DFT results

We ran r²SCAN on NbO4Ta (I41/a, #88) and found that its incompressibility is 253 GPa.

When MnNa2O8S2 (C2/c, #15) is calculated with r2SCAN+U+rVV10, the incompressibility is 50 GPa.